First-principles data

HSEsol gives ordered Mg0.5Zn0.5S (P-4m2) (remark: without LO-TO splitting) a highest zone-center phonon frequency of 354 cm⁻¹.

derived from AMSET without the carriers' screening of phonons (r²SCAN's bands fitted to HSE06's, with spin-orbit coupling), and from the phonons' Boltzmann equation (r²SCAN+rVV10) predicts that epsilon-InSe (P-6m2) has a peak figure of merit with electrons at 600 K for the lattice scaled from 300 K of 0.084.

Boltzmann equation in r²SCAN+U gives SrCaNi(PO4)2 (P-1) (remark: without scattering by spins) a ratio of the best direction's lattice thermal conductivity to the worst's at 300 K by the Boltzmann equation in r2SCAN+U of 1.35, a lattice thermal conductivity in its worst direction at 300 K by the Boltzmann equation in r2SCAN+U of 1.66 W/(m K) and a mean lattice thermal conductivity in r2SCAN+U at 300 K of 1.89 W/(m K).

G₀W₀@r²SCAN gives Mg3SeS2 (P-3m1) an electrons' onset of fast impact ionisation by G0W0 of 9.05 eV, a computed band gap by G0W0, as the ionisation rates use it of 3.93 eV, a holes' onset of fast impact ionisation by G0W0 of 12.1 eV and a lifetime of electrons 15 eV above the conduction bottom by G0W0 of 0.74 fs.

r2SCAN gives scandium hafnium nitride (Sc3Hf5N8) (R-3m) a volume of 11 Å³ per atom.

r2SCAN gives NaNbO2 (P63/mmc) a computed band gap of 1.7 eV.

r²SCAN+rVV10 predicts that Mg2Cd3Se5 (Cmc21) has a volume of 27 Å³ per atom.

r2SCAN gives lanthanum zinc oxide (La2ZnO4) (Pnma) a lattice thermal conductivity along a at 300 K by the Boltzmann equation in r2SCAN of 3.82 W/(m K), a lattice thermal conductivity along b at 300 K by the Boltzmann equation in r2SCAN of 4.52 W/(m K), a lattice thermal conductivity along c at 300 K by the Boltzmann equation in r2SCAN of 2.72 W/(m K), a free path beyond which half of the heat is carried at 300 K by the Boltzmann equation in r2SCAN of 52.6 nm, a mean lattice thermal conductivity with one isotope of each element at 300 K by the Boltzmann equation in r2SCAN of 3.70 W/(m K) and a share of the heat-carrying phonons' scattering that is by four-phonon collisions at 300 K by the Boltzmann equation in r2SCAN of 7.3 %.